Calculated properties

MS2 gives a sheet of Ga2SeS (+1.5% biaxial strain in its plane) (remark: doubtful) an ionisation energy of 6.1 eV. PBEsol gives a sheet of CrPCl (remark: doubtful) an ionisation energy of 6.1 eV. r2SCAN predicts that a sheet of SnPbBi4Te8 (remark: doubtful) has an ionisation energy of 5.4 eV. HSEsol predicts that a sheet of Sb2Br2ClI3 (remark: doubtful) has an ionisation energy of 7.0 eV. r2SCAN gives a sheet of BiSbSe3 (+1.2% biaxial strain in its plane) (remark: doubtful) an ionisation energy of 6.0 eV. HSE06@PBE predicts that a sheet of BiSbS3 (+1.5% uniaxial strain in its plane, at right angles to a shortest lattice vector, other dimensions held) (remark: doubtful) has an ionisation energy of 6.4 eV. PW91 predicts that a sheet of PtSSe (remark: doubtful) has an ionisation energy of 6.1 eV. HSE06 gives a sheet of ZrS2 (-0.75% uniaxial strain along a shortest lattice vector) an ionisation energy of 6.9 eV. PBE gives a sheet of InBiSb4Se6Te3 (+2.4% biaxial strain in its plane) (remark: doubtful) an ionisation energy of 5.3 eV. PBE+D3(BJ) predicts that a sheet of BiGaS3 has an ionisation energy of 6.0 eV. PBEsol gives a sheet of Hf4P2TeSe3Cl2 (remark: doubtful) an ionisation energy of 5.1 eV. LDA gives a sheet of InSe (+2% biaxial strain in its plane) an ionisation energy of 5.6 eV. r2SCAN gives a sheet of WSe2 (-1% biaxial strain in its plane) an ionisation energy of 5.3 eV. HSE06@PBE predicts that a sheet of SnGeSb4Te8 (remark: doubtful) has an ionisation energy of 5.2 eV. r2SCAN+rVV10 gives a sheet of ZnI2 an ionisation energy of 6.3 eV. rVV10 predicts that a sheet of ordered HfSe0.25S1.75 has an ionisation energy of 6.4 eV. HSEsol predicts that a sheet of CuAlTe2 (+6% uniaxial strain in its plane, at right angles to a shortest lattice vector, other dimensions held) has an ionisation energy of 5.1 eV. LDA predicts that a sheet of Bi2SeTe2 has an ionisation energy of 5.5 eV. LDA predicts that a sheet of ordered MoTe1.5S0.5 (+4.8% biaxial strain in its plane) (remark: doubtful) has an ionisation energy of 5.0 eV. HSE06@PBE gives a sheet of Hf2ZrS3Se3 (+0.5% uniaxial strain along a shortest lattice vector) an ionisation energy of 6.2 eV. r2SCAN predicts that a sheet of ordered W0.5Mo0.5Te2 (+0.8% biaxial strain in its plane) has an ionisation energy of 5.0 eV. r2SCAN gives a sheet of PtSe2 (+0.5% uniaxial strain in its plane, at right angles to a shortest lattice vector) an ionisation energy of 6.0 eV. PBE predicts that a sheet of In2Ga2Se3Te (+3% biaxial strain in its plane) (remark: doubtful) has an ionisation energy of 5.5 eV. PBEsol gives a sheet of CrS2 an ionisation energy of 5.9 eV. r2SCAN predicts that a sheet of In2TaNbP4I4 (remark: doubtful) has an ionisation energy of 5.7 eV. r2SCAN predicts that a sheet of HfSn3S8 (-1% biaxial strain in its plane) has an ionisation energy of 7.0 eV. HSE06 gives a sheet of MoS2 an ionisation energy of 6.3 eV. PBE predicts that a sheet of ordered WS1.5Se0.5 (+3% biaxial strain in its plane) (remark: doubtful) has an ionisation energy of 5.2 eV. PBEsol predicts that a sheet of WSSe (remark: doubtful) has an ionisation energy of 5.7 eV. PBEsol gives a sheet of NbReS4 (+2.4% biaxial strain in its plane) an ionisation energy of 5.7 eV. PBE+D4 predicts that a sheet of BiSbTe3 has an ionisation energy of 5.1 eV. PBEsol gives a sheet of ordered ZnCl0.5Br1.5 an ionisation energy of 7.0 eV.